{"compound": "H interstitial near the SiO2/GaN(1-100) interface", "system": "on the a-SiO2 side, 2.1 Å from interface 1, bonds: 1 O at charge +1, 1 Ga at charge -1", "method": "HSE06", "remark": "one site in one model; one charge is only metastable; the H stays a proton, with its electrons on the stack's own atoms; this method missed its lab check", "ε(+1/0) − E_VBM, GaN [eV]": 3.54, "(+1/0) charge transition level below the CBM of GaN [eV]": -0.33, "E(+1/0) − E_V, with E_V of amorphous SiO2 [eV]": 4.50, "conduction band minimum of amorphous SiO2 minus the (+1/0) charge transition level [eV]": 2.97}
{"compound": "Ga vacancy near the interface between Al2SiO5 and GaN(0001)", "system": "in GaN, 6.1 Å from interface 1 (GaN (0001), Ga face, against Al2SiO5), 4 N neighbours", "method": "HSE06", "remark": "one site in one model; a metastable level; the defect moves or rebonds away from this site; a broken-symmetry spin state; this method missed its lab check", "ε(+2/+1) − E_VBM, GaN [eV]": 1.67, "(+2/+1) charge transition level below the CBM of GaN [eV]": 1.54, "E(+2/+1) − E_V, with E_V of amorphous Al2SiO5 [eV]": 2.45, "conduction band minimum of amorphous Al2SiO5 minus the (+2/+1) charge transition level [eV]": 3.26}
{"compound": "V_N–O complex near the Al2O3/GaN(0001) interface", "system": "Al2O3/GaN interface 1, gallium-polar (0001) orientation of the GaN, 1.5 Å into the GaN", "method": "HSE06", "remark": "one site in one model; one charge is only metastable; its depth differs with its charge; this method missed its lab check", "ε(+1/-1) − E_VBM, GaN [eV]": 3.27}
{"compound": "Ga DB (3 N back-bonds) with Mg on the Ga site, Si3N4 on polar GaN, near-interface", "system": "Si3N4/GaN interface 1, gallium-polar (0001) orientation of the GaN, 0.6 Å into the GaN", "method": "r2SCAN", "remark": "one site in one model; one charge is only metastable; the defect moves or rebonds away from this site; the same calculation in HSE06 missed its lab check", "ε(0/-2) − E_VBM, GaN [eV]": 2.56}